DFT results

| compound | symmetry | system | functional | remark | result | expt. |
|---|---|---|---|---|---|---|
| ZrSi3C4 | Pm | at 3 GPa | r2SCAN+rVV10 | - | average DOS within approximately ±0.2 eV of the Fermi level 0.222 states/eV per atom | - |
| 1T-SnSe$_2$ | P$\bar{3}$m1, #164 | - | PBEsol0 | - | computed VBM–CBM gap 1.51 eV | band gap = 1.02 eV |
| SiSn | P63mc | - | PBE | - | computed VBM–CBM gap 0.23 eV | - |
| monoclinic FeI$_2$ | C2/m, #12 | - | rVV10 | - | mass per unit volume 5.467 g cm⁻³; mean nearest-neighbour distance 2.832 angstrom; unit-cell edge length a 7.124 angstrom; cell length b 3.997 angstrom; c 6.606 angstrom; lattice parameter β (conventional cell) 90.30 deg | FeI2 (P-3m1): density = 5.31 g/cm³ (given as specific gravity) |
| B2 CoFe | Pm$\bar{3}$m, #221 | - | PBEsol | - | unit-cell edge length a 2.799 angstrom; mass per unit volume 8.691 g cm⁻³; mean nearest-neighbour distance 2.424 angstrom | a = 2.855 Å (CsCl type (B2)), density = 8.23 g/cm³ (wairauite, calculated from X-ray cell) |
| hexagonal ordered Hf$_{0.5}$Zr$_{0.5}$N | P$\bar{6}$m2, #187 | - | LAK | - | V/N 12.1 Å³ per atom | - |
| BP | R-3m | - | PBE+D3(BJ) | - | unit-cell edge length a 3.192 angstrom; c 15.63 angstrom; mass per unit volume 3.018 g cm⁻³; mean nearest-neighbour distance 1.854 angstrom | BP (cubic, F-43m): density = 2.97 g/cm³ (theoretical density) |
| B2 AlRu | - | - | PBEsol | - | average DOS within approximately ±0.2 eV of the Fermi level 0.779 states/eV per atom; ⟨v$_F$⟩ 5.668 10⁵ m/s | - |
| monoclinic ordered Hg$_{0.25}$Zn$_{0.75}$Se$_{0.25}$S$_{0.25}$Te$_{0.5}$ | Cm, #8 | - | Stillinger-Weber (force field) | - | lowest zone-center optical phonon frequency (negative if imaginary) 77.27 cm-1 | - |
| PbSn4 | I-4m2 | - | LDA | doubtful | average DOS within approximately ±0.2 eV of the Fermi level 0.131 states/eV per atom | - |
| rhombohedral ordered Mg$_{0.4}$Cd$_{0.6}$Se$_{0.2}$Te$_{0.8}$ | R3m, #160 | - | mBJ | - | computed VBM–CBM gap 1.61 eV | - |
| hexagonal Rb$_5$CuSe$_3$ | P$\bar{6}$2m, #189 | +1% biaxial strain in the (11-20) plane | r2SCAN | doubtful | harmonic mean of the directional hole effective masses 3.010 m0 | - |